Calculated properties

DFT-PBEsol run on P substituting for Si at the (011) twin boundary in C54 TiSi2, one solute atom per 1.13 nm², with a the shortest axis and c the longest (remark: not checked against measurements) finished: ΔE_seg for the lowest-energy segregation site, bulk TiSi2 substitutional reference (negative = attractive) = 0.04 eV